When NaCuBi2O2S2 (P-4m2) is calculated with rev-vdW-DF2, the theoretical VBM–CBM gap is 0.8 eV.